Calculated properties

When manganese at the yttrium position in cubic yttrium(III) oxide [Ia$\bar{3}$] (on the Y site with 6 O neighbours at a mean 2.28 Å, net spin 3 μB at charge +1 and 4 μB at charge 0) is calculated with HSE06 (remark: such values missed their lab check), the relaxation energy in charge state +1, from the equilibrium geometry of charge state 0 is 1.48 eV, the S (q = +1, from the q = 0 geometry) is 33, the effective vibrational quantum ħΩ at charge +1 along the generalized coordinate Q between charge states +1 and 0 is 41 meV, the relaxation energy in charge state 0, from the equilibrium geometry of charge state +1 is 1.66 eV, the S (q = 0, from the q = +1 geometry) is 48 and the effective vibrational quantum ħΩ at charge 0 along the generalized coordinate Q between charge states +1 and 0 is 31 meV. When the band of the bend of CH bonded to two C and Hf (the 2nd highest in wavenumber of 5 such; 2 modes per cell) at the reacting site after the step O-Hf(C5H5)2Cl* + H2O → O-Hf(C5H5)2(OH)* + HCl (earlier: HfCp2Cl2 binds at O-H and loses Cl as HCl) on α-cristobalite SiO2(101) with 4.9 single silanols per nm² (1.6 nm² cell) is calculated with r²SCAN+rVV10 (remark: not checked against measurements; the product may have lower forms), the IR band intensity per simulation cell (electric field along the surface normal) is 0.0 km/mol. We ran HSE06 on r²SCAN geometries on a Ga atom (bonded to 5 O; 3.63 Å from the defect) at an O vacancy holding one H (charge -1; as H on metal; the missing O was bonded to 2 In and 1 Ga; nearest metals Ga at 1.6 Å, In at 1.9 Å, In at 2.4 Å, In at 3.1 Å and Ga at 3.1 Å) in a-In-Ga-O (cation ratio In:Ga = 2:1) (remark: such values missed their lab check; a learned potential made the glass; metals trap two of the electrons, and in HSE06 such forms are almost never as stable as charge +1; the sign means little, as η is near 1) and found that its ⁷¹Ga quadrupole coupling constant (C_Q) is 22.1 MHz. When an interstitial Ta atom (Ta_i) in β-Si3N4 (spin-polarized, total moment 2 μB at charge state +1 and 1 μB at charge state 0) is calculated with r2SCAN (remark: such energies were too low in their lab check), the vertical emission energy for radiative electron capture at charge state +1 is 1.36 eV, the E_abs for electron photoemission to the conduction band from q = 0 (vertical) is 2.62 eV, the vertical emission energy for radiative hole capture at charge state 0 is 2.37 eV and the vertical valence-band-to-defect transition energy, initial charge +1 is 3.62 eV. We ran ωB97X-D3(BJ) on the reactant complex of the gas-phase reaction MoO2(acac)2 + cyclo[NHSiH2NHSiH2] → MoO2(cyclo[NSiH2NHSiH2])(acac) + Hacac (singlet; second reactant: a molecular model of a silazane ring of two Si; surface modeled: silicon nitride; Hacac: acetylacetone (enol), acac: acetylacetonate) and found that its H–O distance (bond formed in the reaction) is 2.76 Å and its H-O Mayer bond order (bond formed by the reaction) is 0.00. When CH3CH(CH3)N adsorbed on Al/Cu-terminated θ-CuAl2(101) is calculated with rev-vdW-DF2, the q_Bader(ads) is -1.43 e, the work function change upon adsorption at one adsorbate per 1.41 nm² is -0.28 eV and the highest unscaled harmonic adsorbate frequency ω_max is 3009 1/cm. We ran r2SCAN on a Ga atom (bonded to 4 O; to 5 O without the defect; 2.39 Å from the defect) at an O vacancy (charge 0; the missing O was bonded to 3 In and 1 Ga; nearest metals In at 1.9 Å, In at 2.1 Å, In at 2.4 Å, Ga at 2.4 Å and Ga at 3.7 Å) in In-Ga-Zn oxide (amorphous, 3:2:1 metal atomic ratio) (remark: not checked against measurements; a learned potential made the glass; it may ionize in a larger cell; with the core hole its sign may differ) and found that its initial-state ΔBE(Ga 1s) vs. the Ga mean in the defect-free film is 0.00 eV and its initial-state contribution to the Ga 1s binding energy shift, referenced to the same atom with no defect present is 0.02 eV. When gaseous BBr3(OMe2) (name: tribromo(dimethyl ether)boron) is calculated with binary-encounter-Bethe (BEB) theory on Hartree-Fock orbitals with an ωB97M-V threshold (remark: this method missed its lab check), the maximum of the total ionization cross section σ_ion(E) for electron collisions is 20.5 Å².